With r2SCAN+rVV10, we obtain for the reaction O-H* + WF6 → O-WF5* + HF (first ligand exchange) on Si0.5Ge0.5(100) with OH-terminated Si and H-terminated Ge on every dimer, on alternate sides of the row (1.22 nm² cell) (remark: one random arrangement of the alloy) a ΔZPE‡ (transition state minus adsorbed state) of -0.11 eV, a ZPE correction to the apparent activation barrier, measured from the separated reactants of -0.04 eV, a ZPE contribution to the adsorption energy of the precursor state before reaction of 0.07 eV and a ZPE correction to the reaction energy, separated reactants → separated products of -0.07 eV.

With r2SCAN+rVV10, we obtain for the etch step (*O)3Si(CH3) + HCl(g) → (*O)2SiCl(CH3) + *OH (HCl breaking the Si-O back bond) on α-cristobalite SiO2(101) with 4.9 Si-CH3 per nm² (1.63 nm² cell) a ΔZPE‡ (relative to the adsorbed state) of 0.08 eV, a change in zero-point energy from the separated reactants to the transition state of 0.13 eV, a zero-point contribution to the adsorption energy of the reactant of 0.05 eV and a vibrational zero-point correction to the product energy with respect to the infinitely separated reactants of 0.14 eV.

With r2SCAN+rVV10, we obtain for the etch step (*Ge)(*GeH)2Ge(NH2) + H2O(g) → (*Ge)(*GeH)Ge(NH2)(OH) + *GeH2 (H2O breaking the Ge-Ge chain bond) on Ge(110), with one H on each top Ge atom (1.36 nm² cell) a ΔZPE‡ (relative to the adsorbed state) of -0.10 eV, a change in zero-point energy from the separated reactants to the transition state of -0.02 eV, a zero-point contribution to the adsorption energy of the reactant of 0.08 eV and a vibrational zero-point correction to the product energy with respect to the infinitely separated reactants of 0.04 eV.

Calculations on the ligand transfer F* + AlCl(CH3)2 → CH3* + AlFCl(CH3), which hands CH3 to a top Sc atom (originally bonded to 5 F; already with 2 CH3 in place of as many F) on ScF3(100) at its fivefold site (1.62 nm² cell) with r2SCAN+rVV10 yield a zero-point energy correction to the activation barrier, relative to the adsorbed state of -0.02 eV, a zero-point vibrational energy correction to the TS energy, with separated reactants as the zero of energy of 0.02 eV and a zero-point energy contribution to the adsorption energy prior to reaction of 0.04 eV.

Calculations on the reaction SbH3(g) → SbH2* + H* (dissociative adsorption; SbH2 goes to the In atom and H to the As atom) at two bonded surface atoms (bare In and bare As) on clean InAs(110) (1.57 nm² cell) with r2SCAN+rVV10 yield a ΔZPE‡ (transition state minus adsorbed state) of -0.09 eV, a ZPE correction to the apparent activation barrier, measured from the separated reactants of -0.05 eV, a ZPE contribution to the adsorption energy of the precursor state before reaction of 0.04 eV and a ΔE_ZPE of the product state, referenced to the separated reactants of 0.05 eV.

With r2SCAN+rVV10, we obtain for the ligand transfer F* + Al(CH3)3 → CH3* + AlF(CH3)2, which hands CH3 to a top Hf atom (originally bonded to 6 F; already with 1 CH3 in place of as many F) on (100)-oriented HfF4 surface (1.52 nm² cell) (remark: the saddle may be that of another motion) a zero-point energy correction to the activation barrier, relative to the adsorbed state of -0.05 eV and a zero-point vibrational energy correction to the TS energy, with separated reactants as the zero of energy of 0.00 eV.

Calculations on the ligand transfer F* + Al(C2H5)3 → C2H5* + AlF(C2H5)2, which hands C2H5 to a top Mg atom (originally bonded to 5 F) on (110)-oriented MgF2 surface (1.58 nm² cell) with r2SCAN+rVV10 yield a zero-point energy correction to the activation barrier, relative to the adsorbed state of -0.04 eV, a zero-point vibrational energy correction to the TS energy, with separated reactants as the zero of energy of -0.02 eV, a zero-point energy contribution to the adsorption energy prior to reaction of 0.01 eV and a ZPE correction to the reaction energy (separated reactants → separated products) of -0.02 eV.

With r2SCAN+rVV10, we obtain for the reaction H(g) + NH2* → NH* + H2(g) (abstraction by a radical) at a surface C atom on diamond (110) (H-terminated apart from the reacting site) (a neighbouring C bears H, 1.07 nm² cell) a ΔZPE‡ (transition state minus adsorbed state) of -0.08 eV, a ZPE correction to the apparent activation barrier, measured from the separated reactants of -0.04 eV, a ZPE contribution to the adsorption energy of the precursor state before reaction of 0.04 eV and a ZPE correction to the reaction energy, separated reactants → separated products of -0.09 eV.

Calculations on the etch step (*Br)(*P)InBr2 → the surface without it + InBr3(g) (InBr3 leaving; once the site has reacted with 3 Br2) on clean InP(110) surface (1.47 nm² cell) with r2SCAN+rVV10 (remark: it's only for a move to another site; the saddle may be that of another motion) yield a zero-point energy correction to the barrier height of -0.01 eV.

Calculations on the reaction Si3H8(g) → Si2H5* + SiH3* (dissociative adsorption; Si2H5 goes to the Ge atom and SiH3 to the Sn atom) at the two atoms of one dimer (bare Ge and bare Sn) on Ge(001)-(2×1):H surface, apart from the reacting sites (2.56 nm² cell) with r2SCAN+rVV10 yield a ΔZPE‡ (transition state minus adsorbed state) of 0.02 eV, a ZPE correction to the apparent activation barrier, measured from the separated reactants of 0.03 eV and a ZPE contribution to the adsorption energy of the precursor state before reaction of 0.02 eV.

With r2SCAN+rVV10, we obtain for the ligand transfer F* + Al(C2H5)3 → C2H5* + AlF(C2H5)2, which hands C2H5 to a top Zr atom (originally bonded to 5 F and 3 O) on fluorinated m-ZrO2(-111) with 18.0 F/nm² (1.33 nm² cell) (remark: the starting site has a lower form; the surface is metastable, as it has a lower form) a zero-point energy correction to the activation barrier, relative to the adsorbed state of 0.03 eV, a zero-point vibrational energy correction to the TS energy, with separated reactants as the zero of energy of 0.05 eV, a zero-point energy contribution to the adsorption energy prior to reaction of 0.02 eV and a ZPE correction to the reaction energy (separated reactants → separated products) of 0.01 eV.

Calculations on the etch step *GaBr2 + HBr(g) → *GaBr2-Br + H (on 1 As), where Br is shared with In (HBr splitting its H-Br bond; once the site has reacted with 2 HBr) on bare In0.5Ga0.5As(110) (1.46 nm² cell) with r2SCAN+rVV10 (remark: the alloy is an ordered stand-in; the molecule first splits at other atoms) yield a zero-point correction to the activation barrier (from an intermediate) of -0.02 eV and a change in zero-point energy from the separated reactants to the transition state of -0.05 eV.

With r2SCAN+rVV10, we obtain for the etch step *TaCl + *Cl → TaCl2(g) (the Ta is an adatom, and takes Cl from the terrace) on Ta(110) with 0.8 Cl per nm² on its terrace (1.23 nm² cell) a zero-point energy correction to the barrier height of -0.01 eV.

With r2SCAN+rVV10, we obtain for the etch step F(g) → F (on its neighbour Si), with none of the surface's bonds parted (the first reaction of F• near the Si-Si dimer bond of (*Si)2(*SiI)SiI) on Si(100) 2×1 with both atoms of every dimer bearing one I (1.18 nm² cell) (remark: includes the strain of a crowded layer; its electronic state is in doubt; the etchant has already bound at the start; the path was followed in a higher electronic state; the saddle may be that of another motion) a ZPE correction to Ea, referenced to the start of the path of -0.04 eV.

Calculations on the reaction B(C2H5)3(g) + H* → B(C2H5)2* + C2H6(g) (exchange with a surface group; the molecule's C atom bonds to the surface group's H atom, and the rest of the molecule stays on the surface) at a surface N atom on H-covered GaN(000-1) (H on three top atoms in four, 1.05 nm² cell) with r2SCAN+rVV10 yield a ΔZPE‡ (transition state minus adsorbed state) of -0.09 eV, a ZPE correction to the apparent activation barrier, measured from the separated reactants of -0.11 eV, a ZPE contribution to the adsorption energy of the precursor state before reaction of -0.02 eV and a ZPE correction to the reaction energy, separated reactants → separated products of -0.03 eV.

With r2SCAN+rVV10, we obtain for the reaction ZrCl4 → ZrCl3* + Cl* (dissociative adsorption) on bare TiO2(101) in the anatase structure (1.16 nm² cell) a zero-point correction to the barrier height measured from the adsorbed reactants of -0.03 eV, a ZPE(TS) − ZPE(separated reactants) of 0.01 eV, a zero-point vibrational energy (ZPVE) correction to the adsorption energy prior to reaction of 0.05 eV and a zero-point correction to the energy of reaction, from isolated reactants to the product of 0.02 eV.

With r2SCAN+rVV10, we obtain for the ligand transfer F* + TiCl4 → Cl* + TiFCl3, which hands Cl to a top Zr atom (originally bonded to 6 F; already with 1 Cl in place of as many F) on (100)-oriented β-ZrF4 surface (1.54 nm² cell) a zero-point energy correction to the activation barrier, relative to the adsorbed state of 0.00 eV, a zero-point vibrational energy correction to the TS energy, with separated reactants as the zero of energy of 0.03 eV, a zero-point energy contribution to the adsorption energy prior to reaction of 0.03 eV and a ZPE correction to the reaction energy (separated reactants → separated products) of 0.00 eV.

With r2SCAN+rVV10, we obtain for the reaction AsH3(g) + CH3* → AsH2* + CH4(g) (exchange with a surface group; the molecule's H atom bonds to the surface group's C atom, and the rest of the molecule stays on the surface) at a surface In atom on otherwise clean InSb(110) surface (a neighbouring Sb bears H, 1.80 nm² cell) a ΔZPE‡ (transition state minus adsorbed state) of -0.07 eV, a ZPE correction to the apparent activation barrier, measured from the separated reactants of -0.02 eV, a ZPE contribution to the adsorption energy of the precursor state before reaction of 0.05 eV and a ZPE correction to the reaction energy, separated reactants → separated products of 0.08 eV.

Calculations on the etch step (*N)3Si(NH2) + HCl(g) → (*N)3SiCl + NH3(g) (HCl replacing NH2) on amorphous Si3N4 with 4.3 NH2 and 4.3 NH per nm² (at the Si that starts bonded to N at 1.73, N at 1.73, N at 1.79 and N at 1.79 Å, whose 1.73 Å bond breaks, 1.16 nm² cell) with r2SCAN+rVV10 (remark: a proton is already shared or passed in the adsorbed state; one patch of a glass that a learned potential made; one site of one small amorphous model; the saddle covers only a later part of the step; the surface is metastable, as it has a lower form) yield a ΔZPE‡ (relative to the adsorbed state) of 0.00 eV.

Calculations on the etch step *TiF + *F → TiF2(g) (the Ti is an adatom, and takes F from the terrace) on Ti(0001) with 3.4×10¹⁴ cm⁻² F adsorbed on the terrace (1.19 nm² cell) with r2SCAN+rVV10 (remark: r2SCAN+rVV10's magnetism here may be an artefact) yield a zero-point energy correction to the barrier height of -0.02 eV.